Q: What does hybrid DFT (HSE06) give for aluminium antimonate (Cmmm, #65) (temperature: 300)?
A: The lattice thermal conductivity in its best direction at 300 K by the Boltzmann equation in HSE06 is 58.04 W/(m K), the mean lattice thermal conductivity with one isotope of each element at 300 K by the Boltzmann equation in HSE06 is 44.69 W/(m K), the share of the heat-carrying phonons' scattering that is by four-phonon collisions at 300 K by the Boltzmann equation in HSE06 is 2.5 %, the free path beyond which half of the heat is carried at 300 K by the Boltzmann equation in HSE06 is 74.7 nm, the lattice thermal conductivity along a at 300 K by the Boltzmann equation in HSE06 is 47.59 W/(m K) and the lattice thermal conductivity along b at 300 K by the Boltzmann equation in HSE06 is 27.09 W/(m K).